| Crystal | Symmetry | Case | Functional | Remark | Result |
|---|---|---|---|---|---|
| diffusion of the interstitial F along the Σ11 (113)[1-10] symmetric tilt grain boundary in fluorite CoSi2 | - | - | r2SCAN meta-GGA | not checked against measurements; some host atoms leave their sites in the lowest form; not relaxed in its magnetic state | migration barrier (along [1-10]) 2.10 eV; migration barrier in the easiest direction minus the bulk's 0.53 eV; migration barrier in the easiest direction minus the bulk's, plus the segregation energy -1.23 eV |
| amorphous In-Ga-Zn oxide (In:Ga:Zn = 5:1:3) | - | metal with a share of the trapped electrons at an O vacancy (charge 0) | r²SCAN ΔSCF | not checked against measurements; a learned potential made the glass | core-level Ga 2p binding-energy shift (relative to its element's mean in the defect-free film, mean over 5 sites where that is Ga) -0.35 eV; core-level Ga 2p binding-energy shift (relative to its element's mean in the defect-free film, lowest of 5 sites where that is Ga) -0.78 eV; core-level Ga 2p binding-energy shift (relative to its element's mean in the defect-free film, highest of 5 sites where that is Ga) 0.00 eV; scatter (1σ) of the core-level Ga 2p binding-energy shift (over 5 sites where that is Ga) 0.35 eV |
| bare Mo(110) | - | band of the antisymmetric C-H stretch of CH3 bonded to C (mixed with the C-H stretch of CH bonded to two C and two Mo; one mode per cell) at the reacting site after the step Pt(MeCp)Me3 → Pt(MeCp)Me2* + Me*, 1.1 nm² cell | DFT (PBEsol) | other bonds also changed, which the equation doesn't show; the product may have lower forms | mean length of the stretching bonds 1.104 Å |
| Sn(NMe2)4 adsorbed on hydroxylated rutile SnO2(110), with 4.7 terminal OH and 4.7 bridging OH per nm² | - | adsorbed as the whole molecule, 0.78 per square nanometre | ωB97M-V//r²SCAN+rVV10 | not checked against measurements; depends on the slab's thickness; at best metastable, as a reacted form is lower in r2SCAN+rVV10 | adsorption energy (negative if bound) -0.96 eV |
| amorphous Ga-Zn oxide (Ga:Zn = 1:1) | - | O atom (neighbours Ga at 1.83 Å (which has 4 O), Ga at 1.85 Å (4 O), Zn at 2.05 Å (4 O)), defect-free, quenched sample 3 | r²SCAN ΔSCF | not checked against measurements; a learned potential made the glass | core-level O 1s binding-energy shift (relative to its element's mean in the defect-free film) -0.13 eV |
| α-cristobalite SiO2(101) with a single-silanol surface concentration of 4.9 × 10¹⁴ cm⁻² | - | reaction O-H* + Ti(C5Me5)(OMe)3 → O-Ti(C5Me5)(OMe)2* + MeOH (first ligand exchange), 1.63 nm² surface cell | transition-state theory on rev-vdW-DF2//r²SCAN+rVV10 | r2SCAN+rVV10 missed its lab check on barriers | log10 of the rate constant of crossing the barrier in s⁻¹ (from the adsorbed state, 100 °C) 9.4; log10 of the rate constant of crossing the barrier in s⁻¹ (from the adsorbed state, 200 °C) 10.1; log10 of the rate constant of crossing the barrier in s⁻¹ (from the adsorbed state, 300 °C) 10.6; log10 of the rate constant of crossing the barrier in s⁻¹ (from the adsorbed state, 400 °C) 10.9 |
| WSi2 | I4/mmm | Bi diffusion via vacancies, occupying the Si lattice site, associated with a missing Si atom | PBEsol on r²SCAN geometries | the same calculation in r2SCAN missed its lab check; may not be converged with the cell's size | activation energy of diffusion at a fixed vacancy concentration -0.09 eV |
| wurtzite GaN | P63mc | Ga-site Pd (PdGa), charge -1, spin 1, about Cs symmetry, nucleus: N with 3 Ga at 1.91 Å and 1 Pd at 2.14 Å, 2.14 Å from the atom with the most spin | r²SCAN on HSE06 geometries | - | quadrupole coupling eQVzz/h of ¹⁴N 0.32 MHz; net spin on the atom (in its Voronoi cell) 0.220 electrons |
| transformation of HOCl plus SiH(OH)(SiH3)2 into HCl plus SiH(OH)(SiH3)(OSiH3) under aqueous conditions | - | pure water as a continuum only, non-dissociated solutes at 1 mol/L | LC-ωPBE-D3(BJ)/SMD//B3LYP-D4 | checked against only a few measurements | Gibbs energy of reaction at 25 °C -435.4 kJ/mol |
| a free-standing (001) film of 6 cation layers cut from polar orthorhombic (Pca21) ZrO2 | - | polar axis c, 1×2 cell, with 2 × (OH⁻ added on the positive face and H⁺ added on the negative face), doped with 1 Nb for Zr and 1 N for O per 53 Å² cell, dopants in the outermost cation layer at the polarization's negative face | r²SCAN+rVV10 | this method missed its lab check | segregation energy from the film's middle (negative if favorable) -1.234 eV per Nb |
| non-crystalline In-Zn oxide of metal composition In:Zn = 5:1 | - | Zn atom (bonded to 4 O at 1.92 to 2.07 Å), melt-quench model no. 6, without defects | HSE06 on r²SCAN geometries | such values missed their lab check; a learned potential made the glass | quadrupole coupling C_Q of ⁶⁷Zn -23.6 MHz |
| reaction 2 Cu(hfac)(cod)(g) → Cu(s) + Cu(hfac)2(g) + 2 cod(g) | - | cod: 1,5-cyclooctadiene, hfac: hexafluoroacetylacetonate | ωB97M-V with measured sublimation enthalpies | this method missed its lab check | reaction enthalpy at 298 K 0.76 eV |
| Si(111) terminated with one H per outermost Si atom | - | etch step OH(g) → OH (on its neighbour Si and a further Si), with the surface's Si-Si parted (the first reaction of OH• near the Si-Si back bond of (*Si)2Si(OH)2; once the site has reacted with 1 H2O), surface unit cell of 1.15 nm² | r²SCAN+rVV10 | this method missed its lab check on barriers; a barrierless path may exist; a lower path may exist; another bond may react more easily; its electronic state is in doubt; semilocal DFT tends to lower or remove radicals' barriers | activation barrier (from an intermediate) 0.27 eV; transition-state energy (relative to the separated reactants) -1.78 eV; reverse barrier (from an intermediate) 0.03 eV; overall barrier (largest rise from any state to a later one) 0.27 eV |
| Ni adatom on free-standing monolayer GaTe | - | - | r²SCAN+rVV10 + spin-orbit coupling | the same atoms are lower as another defect; such values missed their lab check | transition level above valence band (+1/0) 0.02 eV; transition level below conduction band (+1/0) 1.70 eV; transition level relative to the vacuum level (+1/0) -5.39 eV; transition level above valence band (0/-1) 1.88 eV; transition level below conduction band (0/-1) -0.17 eV; transition level relative to the vacuum level (0/-1) -3.53 eV |
| Si vacancy near the SiO2/4H-SiC(1-100) interface | - | 3.8 Å inside the 4H-SiC as measured from interface 2, site with 4 bonds to C | TASK | one site in one model; one charge is only metastable; the same calculation in HSE06 missed its lab check | transition level above valence band of 4H-SiC (-3/-4) 3.00 eV |
| baddeleyite-type HfO2 | - | Hf-site W neighboring the O self-interstitial (W_Hf–O_i), charge +1, spin 1/2, about C1 symmetry, nucleus: Hf with 8 O at 2.05 to 2.36 Å, 2.11 Å from the atom with the most spin | HSE06 hybrid DFT | this charge is never the stable one; the isotropic part lacks core polarization | isotropic ¹⁷⁷Hf hyperfine coupling a -27.3 MHz; axial ¹⁷⁷Hf hyperfine coupling b (A∥ = a + 2b) -0.62 MHz |